Simulation summary

When an O atom (neighbours Ga at 1.87 Å (which has 4 O), Zn at 1.93 Å (4 O), In at 2.08 Å (5 O); 2.76 Å from the defect) at an O vacancy (charge +2; the missing O was bonded to 2 In and 1 Zn; nearest metals Zn at 2.0 Å, In at 2.1 Å, In at 2.3 Å, Zn at 2.7 Å and Zn at 3.1 Å) in glassy InGaZnO₄ (1 eV line broadening, absolute energy scale set by the measured peak of ZnO) is calculated with r2SCAN with a full core hole (remark: such values missed their lab check; a learned potential made the glass), the X-ray absorption onset E_onset at the O K edge (0.25 Mb criterion) is 532.00 eV, the centre of gravity of the oxygen K-edge X-ray absorption spectrum over 528–548 eV is 538.50 eV, the O K-edge NEXAFS peak position (1st of 3) is 533.8 eV, the O K-edge absorption peak energy (2nd of 3 peaks) is 536.2 eV and the hν at O K-edge XAS peak 3 of 3 is 545.6 eV.
We ran LAK with a full core hole on r2SCAN geometries on an O atom (neighbours Ga at 1.82 Å (which has 4 O), Zn at 1.89 Å (4 O), Zn at 2.03 Å (4 O)) in amorphous 1:1:2 indium-gallium-zinc oxide (melt-quench model no. 3, without defects, 1 eV smearing, energy calibration from the experimental ZnO peak position) (remark: such values missed their lab check; a learned potential made the glass) and found that its X-ray absorption onset E_onset at the O K edge (0.25 Mb criterion) is 532.29 eV, its centre of gravity of the oxygen K-edge X-ray absorption spectrum over 528–548 eV is 538.37 eV and its photon energy at the only peak of the oxygen K-edge X-ray absorption spectrum is 536.2 eV.
We ran r2SCAN with half a core hole on an O atom (neighbours Ga at 1.90 Å (which has 4 O), In at 2.13 Å (6 O), In at 2.13 Å (5 O), In at 2.49 Å (6 O)) in amorphous In-Ga-O with In:Ga = 3:1 (melt-quench model no. 2, without defects, 1 eV smearing, energy calibration from the experimental ZnO peak position) (remark: such values missed their lab check; a learned potential made the glass) and found that its X-ray absorption onset E_onset at the O K edge (0.25 Mb criterion) is 532.07 eV, its centre of gravity of the oxygen K-edge X-ray absorption spectrum over 528–548 eV is 538.38 eV, its O K-edge NEXAFS peak position (1st of 2) is 535.6 eV and its O K-edge absorption peak energy (2nd of 2 peaks) is 537.6 eV.
We ran LAK with a full core hole on r2SCAN geometries on an O atom (neighbours Zn at 1.97 Å (which has 4 O), Zn at 1.99 Å (4 O), Zn at 2.01 Å (5 O), Zn at 2.02 Å (4 O)) in amorphous In-Zn-O with In:Zn = 1:3 (melt-quench model no. 3, without defects, 1 eV smearing, energy calibration from the experimental ZnO peak position) (remark: such values missed their lab check; a learned potential made the glass) and found that its X-ray absorption onset E_onset at the O K edge (0.25 Mb criterion) is 531.42 eV, its centre of gravity of the oxygen K-edge X-ray absorption spectrum over 528–548 eV is 538.71 eV, its O K-edge NEXAFS peak position (1st of 4) is 532.9 eV, its O K-edge absorption peak energy (2nd of 4 peaks) is 537.4 eV, its hν at O K-edge XAS peak 3 of 4 is 543.1 eV and its oxygen K-edge absorption peak energy (4th of 4 peaks) is 547.1 eV.
When an O atom (neighbours Ga at 1.84 Å (which has 4 O), Ga at 1.87 Å (4 O), In at 2.09 Å (5 O)) in amorphous 1:3:6 indium-gallium-zinc oxide (melt-quench model no. 2, without defects, 1 eV smearing, energy calibration from the experimental ZnO peak position) is calculated with r2SCAN with a full core hole (remark: such values missed their lab check; a learned potential made the glass), the X-ray absorption onset E_onset at the O K edge (0.25 Mb criterion) is 532.77 eV, the centre of gravity of the oxygen K-edge X-ray absorption spectrum over 528–548 eV is 538.60 eV, the O K-edge NEXAFS peak position (1st of 3) is 534.5 eV, the O K-edge absorption peak energy (2nd of 3 peaks) is 537.7 eV and the hν at O K-edge XAS peak 3 of 3 is 546.3 eV.
We ran r2SCAN with half a core hole on an O atom (neighbours Ga at 1.87 Å (which has 4 O), Ga at 1.90 Å (4 O), Ga at 1.92 Å (4 O); 2.81 Å from the defect) at an O vacancy (charge 0; the missing O was bonded to 3 Ga; nearest metals Ga at 1.5 Å, Ga at 1.6 Å, Ga at 2.2 Å, Ga at 3.4 Å and Ga at 3.5 Å) in glassy Ga₂O₃ (1 eV line broadening, absolute energy scale set by the measured peak of ZnO) (remark: such values missed their lab check; a learned potential made the glass) and found that its X-ray absorption onset E_onset at the O K edge (0.25 Mb criterion) is 533.27 eV, its centre of gravity of the oxygen K-edge X-ray absorption spectrum over 528–548 eV is 539.18 eV, its O K-edge NEXAFS peak position (1st of 3) is 535.0 eV, its O K-edge absorption peak energy (2nd of 3 peaks) is 539.5 eV and its hν at O K-edge XAS peak 3 of 3 is 546.6 eV.
When an O atom (neighbours Zn at 2.02 Å (which has 4 O), Zn at 2.04 Å (4 O), In at 2.18 Å (5 O), In at 2.21 Å (6 O)) in amorphous 5:1:3 indium-gallium-zinc oxide (melt-quench model no. 3, without defects, 1 eV smearing, energy calibration from the experimental ZnO peak position) is calculated with r2SCAN with half a core hole (remark: such values missed their lab check; a learned potential made the glass), the X-ray absorption onset E_onset at the O K edge (0.25 Mb criterion) is 531.34 eV, the centre of gravity of the oxygen K-edge X-ray absorption spectrum over 528–548 eV is 538.58 eV, the O K-edge NEXAFS peak position (1st of 4) is 533.4 eV, the O K-edge absorption peak energy (2nd of 4 peaks) is 535.5 eV, the hν at O K-edge XAS peak 3 of 4 is 538.7 eV and the oxygen K-edge absorption peak energy (4th of 4 peaks) is 543.1 eV.
We ran LAK with a full core hole on r2SCAN geometries on an O atom (of a hydroxyl; neighbours Zn at 1.99 Å (which has 4 O), In at 2.16 Å (6 O), In at 2.51 Å (6 O); H at 0.971 Å; 0.97 Å from the defect) at interstitial H (charge +1; as a hydroxyl; nearest metals Zn at 2.3 Å, In at 2.5 Å, Zn at 2.6 Å, In at 2.6 Å and In at 2.8 Å) in amorphous In-Ga-Zn oxide (In:Ga:Zn = 2:2:1) (1 eV broadening, energy scale calibrated to ZnO's measured peak) (remark: such values missed their lab check; a learned potential made the glass) and found that its X-ray absorption onset E_onset at the O K edge (0.25 Mb criterion) is 533.72 eV, its centre of gravity of the oxygen K-edge X-ray absorption spectrum over 528–548 eV is 539.14 eV, its O K-edge NEXAFS peak position (1st of 2) is 535.8 eV and its O K-edge absorption peak energy (2nd of 2 peaks) is 539.0 eV.
When an O atom (neighbours Ga at 1.86 Å (which has 4 O), Ga at 1.92 Å (5 O), Zn at 1.97 Å (4 O)) in amorphous In-Ga-Zn oxide (In:Ga:Zn = 2:1:2) (defect-free, quenched sample 1, 1 eV broadening, energy scale calibrated to ZnO's measured peak) is calculated with LAK with a full core hole on r2SCAN geometries (remark: such values missed their lab check; a learned potential made the glass), the X-ray absorption onset E_onset at the O K edge (0.25 Mb criterion) is 532.55 eV, the centre of gravity of the oxygen K-edge X-ray absorption spectrum over 528–548 eV is 538.66 eV and the photon energy at the only peak of the oxygen K-edge X-ray absorption spectrum is 535.4 eV.
We ran r2SCAN with a full core hole on an O atom (neighbours Ga at 1.77 Å (which has 4 O), Zn at 2.01 Å (5 O), In at 2.06 Å (6 O)) in amorphous 1:2:1 indium-gallium-zinc oxide (melt-quench model no. 4, without defects, 1 eV smearing, energy calibration from the experimental ZnO peak position) (remark: such values missed their lab check; a learned potential made the glass) and found that its X-ray absorption onset E_onset at the O K edge (0.25 Mb criterion) is 531.98 eV, its centre of gravity of the oxygen K-edge X-ray absorption spectrum over 528–548 eV is 538.60 eV, its O K-edge NEXAFS peak position (1st of 5) is 533.7 eV, its O K-edge absorption peak energy (2nd of 5 peaks) is 535.1 eV, its hν at O K-edge XAS peak 3 of 5 is 539.2 eV and its oxygen K-edge absorption peak energy (4th of 5 peaks) is 542.3 eV.
We ran r2SCAN with a full core hole on an O atom (neighbours In at 2.09 Å (which has 5 O), In at 2.11 Å (6 O), In at 2.14 Å (6 O)) in amorphous 3:1:1 indium-gallium-zinc oxide (melt-quench model no. 4, without defects, 1 eV smearing, energy calibration from the experimental ZnO peak position) (remark: such values missed their lab check; a learned potential made the glass) and found that its X-ray absorption onset E_onset at the O K edge (0.25 Mb criterion) is 531.23 eV, its centre of gravity of the oxygen K-edge X-ray absorption spectrum over 528–548 eV is 537.75 eV, its O K-edge NEXAFS peak position (1st of 2) is 532.9 eV and its O K-edge absorption peak energy (2nd of 2 peaks) is 537.8 eV.
When an O atom (neighbours Zn at 2.00 Å (which has 3 O), In at 2.09 Å (5 O), Zn at 2.17 Å (5 O), Zn at 2.19 Å (4 O); 2.9 Å from the defect) at an O vacancy (charge 0; the missing O was bonded to 2 In and 2 Zn; nearest metals In at 1.6 Å, Zn at 1.8 Å, Zn at 2.1 Å, In at 2.3 Å and Ga at 3.7 Å) in amorphous 5:1:6 indium-gallium-zinc oxide (1 eV line broadening, absolute energy scale set by the measured peak of ZnO) is calculated with r2SCAN with half a core hole (remark: such values missed their lab check; a learned potential made the glass), the X-ray absorption onset E_onset at the O K edge (0.25 Mb criterion) is 530.58 eV, the centre of gravity of the oxygen K-edge X-ray absorption spectrum over 528–548 eV is 538.22 eV, the O K-edge NEXAFS peak position (1st of 4) is 532.0 eV, the O K-edge absorption peak energy (2nd of 4 peaks) is 536.3 eV, the hν at O K-edge XAS peak 3 of 4 is 539.1 eV and the oxygen K-edge absorption peak energy (4th of 4 peaks) is 546.0 eV.
We ran LAK with a full core hole on r2SCAN geometries on an O atom (neighbours Zn at 2.07 Å (which has 4 O), In at 2.15 Å (5 O), In at 2.20 Å (5 O), In at 2.25 Å (5 O); 3.34 Å from the defect) at an O vacancy (charge +2; the missing O was bonded to 3 In and 1 Zn; nearest metals Zn at 1.9 Å, In at 1.9 Å, In at 2.6 Å, In at 2.9 Å and In at 3.0 Å) in amorphous In-Ga-Zn oxide (In:Ga:Zn = 3:1:2) (1 eV broadening, energy scale calibrated to ZnO's measured peak) (remark: such values missed their lab check; a learned potential made the glass) and found that its X-ray absorption onset E_onset at the O K edge (0.25 Mb criterion) is 531.67 eV, its centre of gravity of the oxygen K-edge X-ray absorption spectrum over 528–548 eV is 538.13 eV, its O K-edge NEXAFS peak position (1st of 3) is 533.2 eV, its O K-edge absorption peak energy (2nd of 3 peaks) is 536.6 eV and its hν at O K-edge XAS peak 3 of 3 is 540.8 eV.